At the r²SCAN+rVV10 level, a nonpolar o-phase (Pbcn) Hf0.5Zr0.5O2 (110) film with 4 layers of metal ions and vacuum on both sides (indices based on a 5.0 × 5.7 × 5.2 Å unit cell, layered Hf/Zr ordering, bare surfaces) (remark: not checked against measurements) shows an out-of-plane distance between metal-ion layers 1 and 2, numbered from each free surface and averaged over the two of 3.718 Å and an out-of-plane distance between metal-ion layers 2 and 3, numbered from each free surface and averaged over the two of 3.713 Å.
According to LAK on r²SCAN geometries, a Ga atom (neighbours O at 1.81, 1.87, 1.88 and 1.88 Å; nearest metal Zn at 2.89 Å; 3.08 Å from the defect) at interstitial H (charge 0; as H on metal; nearest metals Zn at 1.9 Å, In at 2.2 Å, Ga at 2.2 Å, Ga at 3.1 Å and Ga at 3.3 Å) in amorphous In-Ga-Zn-O (In:Ga:Zn = 1:3:2) (remark: a learned potential made the glass; the structure isn't a minimum in HSE06; this form is never the stable one in HSE06) has a s-orbital spin population in the atom's PAW sphere of -0.002 electrons, an on-site p spin magnetisation within the PAW radius of -0.003 electrons and an on-site d spin population (PAW sphere) of 0.003 electrons.
According to r²SCAN+rVV10 on rescaled rev-vdW-DF2 geometries, Ni-doped stepped Rh(211) (one dopant atom on the Rh site 4.5 Å below the surface) (remark: the same calculation in rev-vdW-DF2 missed its lab check on pure metals; the slab may have a lower magnetic state) has a formation energy of substitutional Ni with respect to elemental solid Rh and ferromagnetic bulk Ni of 0.29 eV.
At the ωB97M-V/SMD//B3LYP-D4 level, the second transition state in the aqueous cleavage of the Si-N bond of Si(NH2)3-N(SiH3)2 (a cluster model of silicon nitride) by HF2⁻ with NH4⁺ (3 further explicit waters, etchant at 1 mol/L, its parts already together, associative path; at this point: 2 H transfers) shows a WBI of the Si–N bond to the leaving group of 0.73, a central Si atomic charge (IAO) of 1.77 e and a leaving N atom charge (IAO) of -1.32 e.